Calculated properties

According to GLLB-SC, Li2GeTeO6 (R3) (-1% biaxial strain in the (11-20) plane) (remark: doubtful) has a hole effective mass m_h* harmonically averaged over directions of 2.278 mₑ.

According to rSCAN, GeZrO4 (R-3m, #166) (same cell size and shape as HfZrO4) has a hole effective mass m_h* harmonically averaged over directions of 1.461 mₑ.

According to DFT (PBEsol), MgCdGe2P4 (I-4, #82) (biaxial ε_∥ = -1.2%, (001) plane) (remark: doubtful: the result may have an error that comes from the set-up or the analysis) has a hole effective mass m_h* harmonically averaged over directions of 0.280 mₑ.

According to r2SCAN meta-GGA, cubic perovskite CsCdBr3 (Pm-3m, #221) (remark: doubtful) has a hole effective mass m_h* harmonically averaged over directions of 1.312 mₑ.

According to r2SCAN meta-GGA, a 2D form of CuF2 (copper fluoride) (ε_biax = +2.4% in plane) has a hole effective mass m_h* harmonically averaged over directions of 3.311 mₑ, a largest on-site spin moment of 0.755 μB, an energy difference ΔE with respect to the unstrained lattice of 4.292 meV per atom and an average in-plane stress σ_2D (+ tensile, − compressive) of 1.238 N/m.

At the r2SCAN meta-GGA level, Ba2ScNbO6 (barium scandium niobium oxide) (P4/mmm, #123) (+1% uniaxial strain parallel to [110]) (remark: doubtful) shows a hole effective mass m_h* harmonically averaged over directions of 1.660 mₑ.

At the optB88-vdW level, TiSi2O6 (C222, #21) ((100) in-plane biaxial strain of -2.25%, no out-of-plane cell relaxation) shows a hole effective mass m_h* harmonically averaged over directions of 1.958 mₑ, an energy difference ΔE with respect to the unstrained lattice of 12.00 meV per atom and an average in-plane normal stress (+ tensile, − compressive) of -5.327 GPa.

According to DFT (PBE), 21R-SiC (R3m, #160) ((0001) in-plane biaxial strain of +3.6%, no out-of-plane cell relaxation) has a hole effective mass m_h* harmonically averaged over directions of 0.503 mₑ, an energy difference ΔE with respect to the unstrained lattice of 45.58 meV per atom and an average in-plane normal stress (+ tensile, − compressive) of 17.91 GPa. When unstrained SiC (phase not stated) is measured, the hole mass is 1 m_e.

At the rev-vdW-DF2 level, H12CuSnN2O6 (P-1, #2) ((100) in-plane biaxial strain of +3%, no out-of-plane cell relaxation) (remark: doubtful) shows a hole effective mass m_h* harmonically averaged over directions of 4.029 mₑ.

According to DFT-LDA, B2Al2P3As (Amm2) has a hole effective mass m_h* harmonically averaged over directions of 0.294 mₑ.

According to RPBE, Sc2Al3In3O12 (scandium aluminum indium oxide) (R3, #146) has a hole effective mass m_h* harmonically averaged over directions of 3.528 mₑ.

At the DFT (PBE) level, HfSiO4 (P2, #3) shows a hole effective mass m_h* harmonically averaged over directions of 2.342 mₑ.